Computed values

We ran PBEsol on HSE06 geometries on the Sb_Si–Pt_Si pair in diamond cubic silicon [Fd-3m] (charge 0, spin 1/2, about Cs symmetry, nucleus: Si with 4 Si at 2.35 to 2.36 Å, 5.91 Å from the atom with the most spin, mean of 2 alike) (remark: the isotropic part lacks core polarization) and found that its ²⁹Si isotropic hyperfine coupling constant is -25.3 MHz and its A_dip(²⁹Si) (A∥ = A_iso + 2A_dip) is -3.43 MHz.